Simulation summary

## Sc5CS4 (I4/mmm, no. 139)
r²SCAN results
unscreened plasma energy of the conduction electrons: 4.52 eV
smallest eigenvalue of the unscreened plasma frequency tensor: 3.07 eV
lowest plasmon excitation energy: 11.85 eV
percentage of solar radiation absorbed by an opaque slab: 51 %
visible transmittance T_vis at a film thickness of 10 nm: 60 %
width of the hyperbolic region: 0.41 eV

## Mg3Fe4V6O24 (P-1)
r²SCAN+U results
maximum sphere-projected spin moment: 3.96 μB

## Tm2O3 (C2/m, no. 12)
r²SCAN shifted to the HSE06 gap results
static index of refraction (electronic only): 1.94
optical dielectric constant: 3.76
index of refraction at 589 nm: 1.97
long-wavelength birefringence: 0.038
Δn(589 nm): 0.040
Abbe number V_d: 50
lab value: refractive index 2.015 (B-type, at 589 nm, only one index listed)

## Rb2SrCdP2 (Pmc21)
r²SCAN results
r2SCAN band gap without spin-orbit coupling: 1.01 eV